{"compound": "bilayer of H-WSeTe (Se-W-Te from the bottom) with its upper layer shifted 5/6 of the cell's long diagonal from AbA AbA stacking", "system": "sites lettered from the bottom, anions in capitals, AbA BcB is at 1/3", "method": "r2SCAN+rVV10", "remark": "not checked against measurements", "total energy relative to the AbA BcB configuration [meV per unit cell]": 50.66, "vertical distance between the nearest atomic planes of adjacent layers [angstrom]": 3.790, "potential step (top vacuum minus bottom vacuum) [mV]": 1407.6}
{"compound": "a-GaZnO (Ga:Zn = 1:1)", "system": "Ga atom (neighbours O at 1.86, 1.86, 1.88 and 2.04 Å; H at 1.77 Å; nearest metal Ga at 2.79 Å; 1.77 Å from the defect) at an O vacancy holding two H (charge +2; as one H on metal and a hydroxyl; the missing O was bonded to 2 Ga and 1 Zn; nearest metals Ga at 1.7 Å, Ga at 1.9 Å, Zn at 2.3 Å, Zn at 2.7 Å and Ga at 3.4 Å)", "method": "r2SCAN ΔSCF", "remark": "not checked against measurements; a learned potential made the glass; without the cell's charged background, about 0.2 eV higher per unit of positive charge", "Ga 2p XPS binding energy shift vs. the mean over Ga atoms in the defect-free film [eV]": 0.39}